DFT results

HSE06 gives LaWO4 (I41/a) (remark: doubtful: a missing or small moment may come from starting with too little spin, or none) a calculated band gap of 0.0 eV.

optB88-vdW gives VPdAu₆ (C2/m) a calculated band gap of 0.0 eV.

HSE06 gives W₂TiMoS₈ (Pmm2) a calculated band gap of 0.0 eV.

DD-RSH-CAM predicts that B₂CSe (I4̄2d) (fixed B₂CS cell) has a calculated band gap of 1.6 eV.

HSE06 gives MoMnAs (P-43m) (-0.75% uniaxial strain along [110]) a calculated band gap of 0.0 eV.

PBEsol predicts that CaLaFe₄Si₄ (P4/mmm) (fixed CaLaFe₄Ge₄ cell) has a calculated band gap of 0.0 eV.

HSE12 predicts that Ca₂Pd₂Zn (Immm) (strained +5.4% in shear between [010] and [100]) has a calculated band gap of 0.0 eV.

PBEsol predicts that Ti₅TaRu₆ (Cmmm) (fixed Ti₅TaCo₆ cell) has a calculated band gap of 0.0 eV.